| Formula | Symmetry | Method | Remark | Heat of formation [eV atom⁻¹] |
|---|---|---|---|---|
| orthorhombic Al2BaS2Se2 | Cccm | r2SCAN+D3(BJ) | doubtful: it includes the strain energy of another functional's geometry | -1.66 |
| monoclinic ScK2SbTe4 | P2/m | r²SCAN | - | -1.06 |